First-principles data

formula & symmetry & theory & result \\
\hline
Pt5 Y4 Zn1 & #12 & DFT-r2SCAN & mean Bader basin volume (Y) 14.7 Å³; mean Bader basin volume (Pt) 26.3 Å³; mean Bader basin volume (Zn) 13.8 Å³ \\
Sb3 Sc1 Te6 & #166 & r²SCAN+rVV10 & mean Bader basin volume (Sc) 12.4 Å³; mean Bader basin volume (Sb) 25.3 Å³; mean Bader basin volume (Te) 39.3 Å³ \\